Computed values

compound  system  theory  remark  out-of-plane IR intensity per cell [km/mol]
α-cristobalite SiO2(101) with 4.9 single silanols per nm²  band of the O-H stretch of OH bonded to Ta (3 modes per cell) at the reacting site before the step Ta-O-H* + HfCl4 → Ta-O-HfCl3* + HCl (earlier: TaCl5 binds at O-H and loses Cl as HCl, then H2O replaces the grafted group's Cl with OH, releasing HCl (four times)), 1.6 nm² cell  PBEsol  not checked against measurements  94
H-passivated Si(001)-2×1  band of the Si-H stretch of SiH bonded to two Si and Sn (one mode per cell) at the reacting site before the step H* + H* → H2(g) (at neighbouring atoms of two dimers in one row (Si-H and Sn-H)), cell area 2.4 nm²  PBEsol  not checked against measurements  14